At the scalar-relativistic r²SCAN level, a free pair of neutral xenon and tungsten atoms (lowest state found, positive when the dipole vector (− to +) points toward W) shows an electric dipole moment at an internuclear distance of 0.9 Å of -4.88 D, an electric dipole moment at an internuclear distance of 1 Å of -3.78 D, an electric dipole moment at an internuclear distance of 1.1 Å of -2.58 D, an electric dipole moment at an internuclear distance of 1.2 Å of -1.78 D, an electric dipole moment at an internuclear distance of 1.3 Å of -1.31 D and an electric dipole moment at an internuclear distance of 1.4 Å of -0.70 D.
At the HSE06 (relaxed in HSE06) level, O_i in a-In-Ga-O (In:Ga = 2:1) (at a site where it rests at charge 0 as a peroxide ion, with O bonded to Ga at 1.98 Å, In at 2.30 Å, In at 2.32 Å, and O bonded to Ga at 2.13 Å, In at 2.13 Å) (remark: a learned potential made the glass; not checked against measurements, and a related check on crystals missed; one site in one model) shows an effective electron correlation energy (U) of -0.96 eV.
At the ωB97X-D3(BJ) level, the product complex of the gas-phase protolysis MoH2Cp2 + N2H4 → MoH(NH2NH)Cp2 + H2 (spin singlet) shows an entropy relative to the separated reactants at 298 K and 1 bar of -146.7 J/(mol K) and a total Hirshfeld charge of the reactant 1 fragment of 0.35 e.
At the r²SCAN ΔSCF on r²SCAN+rVV10 geometries level, a surface Al atom (bonded to 3 O, and to N of the adsorbate; 0.4 Å above the adsorbate-free surface's top heavy atom) beside intact adsorbed SiH3(NiPr2) on clean α-Al2O3(0001) surface (adsorbed at an areal density of 0.73/nm²) (remark: its lab check passed, but had no case like this; at best metastable, as a reacted form is lower) shows an Al 2p3/2 chemical shift referenced to the substrate's own Al 2p3/2 line of -0.44 eV, an Al 2p3/2 BE shift from the substrate line (initial-state part only) of -0.63 eV and a ΔBE_final(Al 2p3/2) vs. substrate peak of 0.19 eV.
At the PBEsol ΔSCF on r²SCAN+rVV10 geometries level, a Sn atom (bonded to 2 N) of gaseous bis(bis(trimethylsilyl)amido)tin (Sn(hmds)2) (isolated gas-phase molecule) shows a core-level Sn 3d5/2 binding-energy shift (relative to Sn bonded to 4 C in gaseous SnMe4) of 0.41 eV.
At the one-shot HSE06 on r²SCAN+rVV10 orbitals and geometries level, a free-standing (001) film of 6 cation layers cut from monoclinic (P21/c) HfO2 (at -3% biaxial strain, bare) (remark: this method missed its lab check; the k-mesh can miss a band edge) shows an ionisation energy from the bulk band edge (mean of both faces) of 8.82 eV.
According to scalar-relativistic LDA, a free pair of neutral argon and iron atoms (lowest-energy state found, with respect to the isolated atoms) (remark: not checked against measurements) has an E_int at R = 1.1 Å of 41.78 eV, an E_int at R = 1.2 Å of 27.37 eV, an E_int at R = 1.3 Å of 17.63 eV, an E_int at R = 1.4 Å of 11.20 eV, an E_int at R = 1.5 Å of 7.046 eV and an E_int at R = 1.6 Å of 4.400 eV.
According to transition-state theory on optB88-vdW//r²SCAN+rVV10 (no better than guessing on published processes), the initial uptake of HfCl4 with no inhibitor on Mo(110), with half a layer of O in threefold hollows (2×1) versus amorphous SiO2 with 4.1 OH per nm² (precursor pressure of 10 Pa) (remark: r2SCAN+rVV10 missed its lab check on sticking probabilities; first steps on ideal surfaces, not a film's selectivity; one patch of a glass that a learned potential made; the slab has a lower form; this approach missed its lab check on selectivity; uptake on O-covered Mo may be too high) has a log10 of the uptake rate on O-covered Mo over that on SiO2 (150 °C) of 0.0, a log10 of the uptake rate on O-covered Mo over that on SiO2 (250 °C) of 0.0 and a log10 of the uptake rate on O-covered Mo over that on SiO2 (350 °C) of 0.1.
At the r²SCAN+rVV10 level, an unsupported (101) nanosheet comprising 5 cationic layers of t-Hf0.5Zr0.5O2 (P42/nmc) (indexing cell: 3.6 × 3.6 × 5.2 Å, cation order: alternating Hf/Zr planes, H2O coverage: 6 per 45 Å² cell on each face) (remark: not checked against measurements; some molecules are loosely bound and turn easily; sensitive to the arrangement of H) shows an interlayer spacing between cation layers 1 and 2 (numbered from the surface with the higher vacuum level) of 2.975 Å, an interlayer spacing between cation layers 2 and 3 (numbered from the surface with the higher vacuum level) of 2.960 Å, an interlayer spacing between cation layers 3 and 4 (numbered from the surface with the higher vacuum level) of 2.958 Å and an interlayer spacing between cation layers 4 and 5 (numbered from the surface with the higher vacuum level) of 2.976 Å.
According to PBEsol (partly with r²SCAN force constants) + T-matrix and Boltzmann transport, magnesium at the carbon position in 4H-SiC (4H structure, magnesium relaxes away from the quasi-cubic carbon site to resemble an interstitial next to a vacancy, net charge +4, ignoring scattering by free carriers, mean over all directions) (remark: the same calculation in r2SCAN missed its lab check on dopants that give free carriers; the defect's scattering is probably a little low; from a small supercell, whose images affect the defect strongly; rough, as an atom is too loosely held to be harmonic) has a defect density required to reduce the lattice thermal conductivity by 10% at 300 K of 2.4e+18 cm⁻³ and a defect density required to reduce the lattice thermal conductivity by 50% at 300 K of 3.5e+19 cm⁻³.
At the PBE0-D3(BJ)//ωB97X-D3(BJ) level, neutral loss of AsH3 on electron ionization of gaseous BCl2(AsH3) (products: BCl2⁺ + AsH3 + 2 e⁻) (remark: not checked against measurements) shows a minimum energy thermochemically required for the reaction at 0 K of 8.01 eV.
According to HSE06-D3(BJ)//r²SCAN+rVV10, the reaction GeH4 → GeH3* + H* on dimerized (100) face of Si0.5Ge0.5 (2×1 reconstruction, every dimer atom singly Cl-terminated) (A = 1.22 nm² per cell) (remark: not checked against measurements; one random arrangement of the alloy) has a ΔE, separated reactants → adsorbed products of 0.19 eV.